DFT results

compound & system & functional & shortest bond from adsorbate Ti to surface O [Å] & shortest hydrogen bond (O-H···Br, from the surface's H to the acceptor) [Å] & largest change in Br-Ti bond length on adsorption [Å] \\
\hline
TiBr4-adsorbed hydroxylated α-Al2O3 (0001) surface, 15.3 bridging OH groups/nm² & molecular adsorption, coverage 0.73 nm⁻² & r2SCAN+rVV10 & 2.12 & 2.27 & 0.337 \\